optB88-vdW//r2SCAN+rVV10 gives the reaction [C5H7O2]* + Mo(C6H6)2 → [C5H7O2]Mo(C6H6)* + C6H6 at a full inhibitor layer of acetylacetone (enol) (bound by Hacac + OH* → C5H7O2* + H2O; 3.6 per nm²) on OH-terminated amorphous Al2O3 (7.2 OH nm⁻²) (lateral cell area: 1.11 nm²) (remark: not checked against measurements; from a constrained structure, not a true saddle; one patch of a glass that a learned potential made; the slab has a lower form; the top may be a constrained point on the way into the layer; the true top may be higher) an energy barrier with respect to the adsorbed state of 1.75 eV.

r2SCAN+rVV10 gives the reaction N-H* + Ru(PhEt)(Et-chd) → N-Ru(Et-chd)(PhEt·H)* (Ru(PhEt)(Et-chd) = (1-ethyl-1,4-cyclohexadiene)(ethylbenzene)ruthenium) at a full inhibitor layer of acetic acid (bound by AcOH + NH2* → C2H3O2* + NH3; 4.3 per nm²), less one molecule per cell, on amorphous Si3N4 film surface with NH2 and NH site densities of 4.3 and 4.3 nm⁻², respectively (lateral cell area: 1.16 nm²) (remark: not checked against measurements; a spectator ligand has slipped on or left its metal; an unconfirmed saddle; crowded by its periodic images; its edge-sharing tetrahedra may be unusually reactive; one patch of a glass that a learned potential made; the slab has a lower form) an energy barrier with respect to the adsorbed state of 2.76 eV.

r2SCAN+rVV10 gives the reaction O-H* + Mo(NtBu)2(NMe2)2 → O-Mo(NtBu)(NHtBu)(NMe2)2* (Mo(NtBu)2(NMe2)2 = bis(tert-butylimido)bis(dimethylamido)molybdenum) on amorphous SiO2 with 4.1 OH per nm² (1.45 nm² cell) (remark: this method missed its lab check on barriers; a lower path may exist; one patch of a glass that a learned potential made; the adsorbed and transition states count from slightly different forms of the surface; the reference surface relaxed to a lower form; the slab has a lower form) an energy barrier with respect to the adsorbed state of 0.07 eV.

HSE06-D3(BJ)//r2SCAN+rVV10 predicts that the reaction O-H* + Ru(EtCp)2 → O-Ru(EtCp)* + EtCpH (Ru(EtCp)2 = bis(ethylcyclopentadienyl)ruthenium) at a full inhibitor layer of acetylacetone (enol) (bound by Hacac + OH* → C5H7O2* + H2O; 3.3 per nm²), less one molecule per cell, on OH-terminated amorphous HfO2 (6.7 OH nm⁻²) (lateral cell area: 1.19 nm²) (remark: not checked against measurements; a higher saddle may lie on the way; crowded by its periodic images; from a constrained structure, not a true saddle; one patch of a glass that a learned potential made) has an energy barrier with respect to the adsorbed state of 3.38 eV.